First-principles data

Crystal; Symmetry; Method; Remark; Result
Pm2YSi2; P4/mbm; r²SCAN; "4f moments left out; the magnetic order is undecided"; "maximum local moment m_max 0.11 μB; saturation magnetization 0.06 T; Fermi-level spin polarization magnitude 9 %; energy advantage of parallel spin alignment over the best alternative arrangement 3 meV per magnetic atom"
trigonal GaPO4 (10-10)/rhombohedral ZnPtF6 (01-12) interface; -; r2SCAN+rVV10; -; "work of separation (WoS) 0.641 J/m^2; shortest interfacial contact distance 1.92 Å; interface dipole potential step ΔV -0.821 eV"
P-3m1 SnSe2(0001) on Pnma TaVO5(100); -; r2SCAN+rVV10; -; "work of separation (WoS) 0.130 J/m^2; shortest interfacial contact distance 2.98 Å; interface dipole potential step ΔV -0.0456 eV"
AgTi on amorphous Al2O3; -; r2SCAN with HSE06 band edges; "a learned potential made the glass; doubtful"; hole barrier height 4.56 eV
cubic Ir (111)/orthorhombic InS (010) interface, coincidence cell 2; -; r2SCAN+rVV10; this method failed a lab check: work of separation; work of separation (WoS) 2.20 J/m^2
Y6Cu2In; Immm; r²SCAN; -; "density 5.35 g cm⁻³; ΔE vs. competing phases 11 meV/atom; cohesive energy 4.15 eV per atom; density of states at the Fermi level 0.75 per eV per atom"
Cmmm Nb5B6(010) on Fm-3m SrSe(100); -; r2SCAN+rVV10; -; "shortest interfacial contact distance 2.69 Å; interface dipole potential step ΔV 1.60 eV"
hexagonal MoS2 (0001)/orthorhombic YCrO3 (110) interface; -; r2SCAN+rVV10; -; "work of separation (WoS) 0.444 J/m^2; shortest interfacial contact distance 3.00 Å; interface dipole potential step ΔV 0.907 eV"
face-centered cubic Pt (111)/face-centered cubic Au (111) interface, coincidence cell 2; -; r2SCAN+rVV10; -; "work of separation (WoS) 3.46 J/m^2; shortest interfacial contact distance 2.82 Å; ΔΦ (Pt relative to Au) 0.432 eV"
tetragonal Cu2CdSnS4 (001)/cubic BaSnO3 (100) interface; -; r2SCAN+rVV10; -; "work of separation (WoS) 0.823 J/m^2; shortest interfacial contact distance 2.02 Å; interface dipole potential step ΔV -0.325 eV"
hexagonal Tm (10-11)/body-centered cubic W (110) interface, coincidence cell 2; -; r2SCAN+rVV10; -; "work of separation (WoS) 3.73 J/m^2; shortest interfacial contact distance 2.80 Å; ΔΦ (Tm relative to W) -1.55 eV"
R-3m BaTiF6(11-20) on P63/mmc GaS(0001); -; r2SCAN+rVV10; -; "work of separation (WoS) 0.194 J/m^2; shortest interfacial contact distance 2.98 Å; interface dipole potential step ΔV 0.0216 eV"
cubic ScSb (100)/hexagonal Ru (10-10) interface; -; r2SCAN+rVV10; -; "work of separation (WoS) 3.08 J/m^2; shortest interfacial contact distance 2.54 Å; ΔΦ (ScSb relative to Ru) -0.568 eV"
cubic YMg (110)/monoclinic Bi2In4S9 (100) interface; -; r2SCAN+rVV10 with HSE06 band edges; this method failed a lab check: a barrier's change between two metals on one substrate; "electron barrier height -0.101 eV; hole barrier height 2.41 eV"
cubic PbS (100)/orthorhombic LaAsTe (101) interface; -; r2SCAN+rVV10; -; "work of separation (WoS) 0.600 J/m^2; shortest interfacial contact distance 3.09 Å; interface dipole potential step ΔV -0.220 eV"
Ni(001) on Ga2O3(100) (β-gallia structure); -; r2SCAN+rVV10; -; separation between the metal and substrate slabs 2.07 Å